Computed values

formula & symmetry & case & functional & remark & result \\
\hline
BaTm2Se4 & Pnma & at 300 K & r²SCAN+rVV10 & - & median group velocity of heat-carrying phonons along the direction of highest thermal conductivity 1.3 km/s; median lifetime of heat-carrying phonons along the direction of highest thermal conductivity 11 ps \\
γ-anhydrous calcium sulfate & P6$_{4}$22, #181 & - & r²SCAN & signs depend on the cell's orientation & electronic part of the linear electro-optic coefficient r$_{41}$ 0.00 pm/V \\
La2ZnTi2O8 & P-4m2 & at 300 K & r²SCAN & - & κ$_{L}$ along a 7.8 W m-1 K-1; κ$_{L}$,b 7.8 W m-1 K-1; lattice part of the thermal conductivity along c 3.8 W m-1 K-1 \\
MnF$_{2}$ (manganous fluoride) & Pa$\bar{3}$, #205 & temperature: 300 K & r²SCAN+U & - & phonon frequency below which 50% of the heat is carried for a grain size of 100 nm 91 cm-1; phonon frequency below which 90% of the heat is carried for a grain size of 100 nm 217 cm-1 \\
In1 Sb1 Se1 & Pm, #6 & holes & HSE06 + spin-orbit coupling & - & Seebeck coefficient (1e+18 cm⁻³ doping, 300 K) 477 μV/K; Seebeck coefficient (1e+19 cm⁻³ doping, 300 K) 281 μV/K; Seebeck coefficient (1e+20 cm⁻³ doping, 300 K) 108 μV/K; Seebeck coefficient (1e+21 cm⁻³ doping, 300 K) 23 μV/K \\
monoclinic scandium oxide fluoride & - & temperature: 600 K & r²SCAN & - & median free path of the heat carriers 3.6 nm; v$_{median}$ of heat-carrying phonons 3.6 km/s; median phonon scattering time for heat-carrying modes 1.1 ps \\
α-bismuth orthotantalate & - & conduction-band electrons & r²SCAN + spin-orbit coupling & - & Seebeck coefficient (1e+18 cm⁻³ doping, 300 K) -582 μV/K; Seebeck coefficient (1e+19 cm⁻³ doping, 300 K) -384 μV/K; Seebeck coefficient (1e+20 cm⁻³ doping, 300 K) -196 μV/K; Seebeck coefficient (1e+21 cm⁻³ doping, 300 K) -71 μV/K \\
NaCl-type terbium(III) nitride & - & - & r²SCAN & - & highest infrared-active longitudinal optical mode frequency 505 cm-1 \\